Calculated properties

La6P3Se2S (C2/m, #12) by r2SCAN+rVV10 -> electric field gradient V_zz at Se -1.02 ×10²¹ V/m², quadrupole asymmetry parameter for selenium 0.29, electric field gradient V_zz at S -0.35 ×10²¹ V/m², quadrupole asymmetry parameter for sulfur 0.62, S quadrupolar coupling constant C_Q (absolute value) 0.592 MHz, highest-frequency S NQR line 0.314 MHz
La6Bi2Sb3Se (C2/m) by r2SCAN+rVV10 -> electric field gradient V_zz at Bi 2.02 ×10²¹ V/m², quadrupole asymmetry parameter for bismuth 0.17, Bi quadrupolar coupling constant C_Q (absolute value) 20.7 MHz, highest-frequency Bi NQR line 3.43 MHz, electric field gradient V_zz at Se 1.80 ×10²¹ V/m², quadrupole asymmetry parameter for selenium 0.88
magnesium scandium sulfide (Mg4ScS5) (I4/mmm, #139) by DFT-r2SCAN -> electric field gradient V_zz at Sc 1.40 ×10²¹ V/m², quadrupole asymmetry parameter for scandium 0.00, Sc quadrupolar coupling constant C_Q (absolute value) 7.46 MHz, highest-frequency Sc NQR line 1.60 MHz
Ni2YLa2B2N3 (I4/mmm, #139) by DFT-r2SCAN -> electric field gradient V_zz at Y -4.33 ×10²¹ V/m², quadrupole asymmetry parameter for yttrium 0.00, electric field gradient V_zz at Ni 2.10 ×10²¹ V/m², quadrupole asymmetry parameter for nickel 0.00, Ni quadrupolar coupling constant C_Q (absolute value) 8.24 MHz, highest-frequency Ni NQR line 4.12 MHz
Sc2AsTe (P63/mmc, #194) by DFT-r2SCAN -> electric field gradient V_zz at Sc -0.31 ×10²¹ V/m², quadrupole asymmetry parameter for scandium 0.00, Sc quadrupolar coupling constant C_Q (absolute value) 1.66 MHz, highest-frequency Sc NQR line 0.356 MHz, electric field gradient V_zz at As 1.49 ×10²¹ V/m², quadrupole asymmetry parameter for arsenic 0.00
intermetallic Pd5Pt6Al (Immm, #71) by DFT-r2SCAN -> electric field gradient V_zz at Al -0.32 ×10²¹ V/m², quadrupole asymmetry parameter for aluminum 0.79, Al quadrupolar coupling constant C_Q (absolute value) 1.13 MHz, highest-frequency Al NQR line 0.310 MHz
intermetallic La3Ni2In3 (P-62m, #189) by DFT-r2SCAN -> electric field gradient V_zz at La -1.73 ×10²¹ V/m², quadrupole asymmetry parameter for lanthanum 0.28, La quadrupolar coupling constant C_Q (absolute value) 8.62 MHz, highest-frequency La NQR line 1.83 MHz, electric field gradient V_zz at Ni 6.65 ×10²¹ V/m², quadrupole asymmetry parameter for nickel 0.00
intermetallic RhPt2Zn5 (I4/mmm, #139) by DFT-r2SCAN -> electric field gradient V_zz at Rh -2.53 ×10²¹ V/m², quadrupole asymmetry parameter for rhodium 0.00
Rb4LiI5 (R-3m) by r2SCAN+rVV10 -> electric field gradient V_zz at Li 0.042 ×10²¹ V/m², quadrupole asymmetry parameter for lithium 0.00, Li quadrupolar coupling constant C_Q (absolute value) 0.040 MHz, highest-frequency Li NQR line 0.020 MHz
thallium manganese zirconium sulfide (TlMnZrS3) (Cmcm, #63) by DFT-r2SCAN -> electric field gradient V_zz at Zr 1.85 ×10²¹ V/m², quadrupole asymmetry parameter for zirconium 0.69, Zr quadrupolar coupling constant C_Q (absolute value) 7.85 MHz, highest-frequency Zr NQR line 2.19 MHz
SrAuScTe3 (Pnma) by r2SCAN+rVV10 -> electric field gradient V_zz at Sr 0.73 ×10²¹ V/m², quadrupole asymmetry parameter for strontium 0.38, Sr quadrupolar coupling constant C_Q (absolute value) 5.41 MHz, highest-frequency Sr NQR line 0.892 MHz, electric field gradient V_zz at Sc 1.56 ×10²¹ V/m², quadrupole asymmetry parameter for scandium 0.19
La2Fe2Ni15 (R-3m) by DFT-r2SCAN -> electric field gradient V_zz at La 8.01 ×10²¹ V/m², quadrupole asymmetry parameter for lanthanum 0.00, La quadrupolar coupling constant C_Q (absolute value) 39.9 MHz, highest-frequency La NQR line 8.55 MHz, electric field gradient V_zz at Fe -0.49 ×10²¹ V/m², quadrupole asymmetry parameter for iron 0.00
C17H13NO5 (P-1, #2) by r2SCAN+rVV10 -> electric field gradient V_zz at N -7.13 ×10²¹ V/m², quadrupole asymmetry parameter for nitrogen 0.26, N quadrupolar coupling constant C_Q (absolute value) 3.52 MHz, highest-frequency N NQR line 2.87 MHz
CaSrSbF2 (I4mm, #107) by DFT-r2SCAN -> electric field gradient V_zz at Sr -2.23 ×10²¹ V/m², quadrupole asymmetry parameter for strontium 0.00, Sr quadrupolar coupling constant C_Q (absolute value) 16.4 MHz, highest-frequency Sr NQR line 2.74 MHz, electric field gradient V_zz at Ca 0.54 ×10²¹ V/m², quadrupole asymmetry parameter for calcium 0.00
yttrium rhodium germanide (YRhGe3) (I4mm, #107) by DFT-r2SCAN -> electric field gradient V_zz at Y 0.63 ×10²¹ V/m², quadrupole asymmetry parameter for yttrium 0.00, electric field gradient V_zz at Rh -3.73 ×10²¹ V/m², quadrupole asymmetry parameter for rhodium 0.00
intermetallic Sr2Au3In6 (P-62m, #189) by DFT-r2SCAN -> electric field gradient V_zz at Sr -0.91 ×10²¹ V/m², quadrupole asymmetry parameter for strontium 0.00, Sr quadrupolar coupling constant C_Q (absolute value) 6.71 MHz, highest-frequency Sr NQR line 1.12 MHz
indium tantalum niobium selenide (In2Ta2NbSe6) (R32, #155) by DFT-r2SCAN -> electric field gradient V_zz at In -3.31 ×10²¹ V/m², quadrupole asymmetry parameter for indium 0.00, In quadrupolar coupling constant C_Q (absolute value) 61.7 MHz, highest-frequency In NQR line 10.3 MHz, electric field gradient V_zz at Ta -8.48 ×10²¹ V/m², quadrupole asymmetry parameter for tantalum 0.00
copper tungstate (CuWO4) (P-1, #2) by r2SCAN+U -> electric field gradient V_zz at Cu -15.2 ×10²¹ V/m², quadrupole asymmetry parameter for copper 0.08, Cu quadrupolar coupling constant C_Q (absolute value) 80.6 MHz, highest-frequency Cu NQR line 40.4 MHz, electric field gradient V_zz at W -21.0 ×10²¹ V/m², quadrupole asymmetry parameter for tungsten 0.75
thallium strontium chromium oxide (Tl2SrCr2O8) (R-3m, #166) by DFT-r2SCAN -> electric field gradient V_zz at Tl -6.13 ×10²¹ V/m², quadrupole asymmetry parameter for thallium 0.00, electric field gradient V_zz at Sr -10.8 ×10²¹ V/m², quadrupole asymmetry parameter for strontium 0.00, Sr quadrupolar coupling constant C_Q (absolute value) 79.4 MHz, highest-frequency Sr NQR line 13.2 MHz
cesium hafnium molybdenum oxide (Cs2HfMo3O12) (C2/c, #15) by DFT-r2SCAN -> electric field gradient V_zz at Cs 3.83 ×10²¹ V/m², quadrupole asymmetry parameter for cesium 0.65, Cs quadrupolar coupling constant C_Q (absolute value) 0.318 MHz, highest-frequency Cs NQR line 0.065 MHz, electric field gradient V_zz at Hf 7.97 ×10²¹ V/m², quadrupole asymmetry parameter for hafnium 0.92
intermetallic Mg5In2Sn (I4/mmm, #139) by DFT-r2SCAN -> electric field gradient V_zz at In -3.64 ×10²¹ V/m², quadrupole asymmetry parameter for indium 0.00, In quadrupolar coupling constant C_Q (absolute value) 68.0 MHz, highest-frequency In NQR line 11.3 MHz, electric field gradient V_zz at Sn 3.51 ×10²¹ V/m², quadrupole asymmetry parameter for tin 0.00
Zr4NSe5 (C2/m) by DFT-r2SCAN -> electric field gradient V_zz at N -1.70 ×10²¹ V/m², quadrupole asymmetry parameter for nitrogen 0.25, N quadrupolar coupling constant C_Q (absolute value) 0.839 MHz, highest-frequency N NQR line 0.683 MHz
lanthanum iridium bismuth antimonide (La2Ir4BiSb3) (P-4m2, #115) by DFT-r2SCAN -> electric field gradient V_zz at La 4.25 ×10²¹ V/m², quadrupole asymmetry parameter for lanthanum 0.16, La quadrupolar coupling constant C_Q (absolute value) 21.2 MHz, highest-frequency La NQR line 4.52 MHz, electric field gradient V_zz at Bi -28.6 ×10²¹ V/m², quadrupole asymmetry parameter for bismuth 0.00
LuNa3At6 (C2, #5) by r2SCAN+rVV10 -> electric field gradient V_zz at Lu -2.65 ×10²¹ V/m², quadrupole asymmetry parameter for lutetium 0.78, Lu quadrupolar coupling constant C_Q (absolute value) 223 MHz, highest-frequency Lu NQR line 44.7 MHz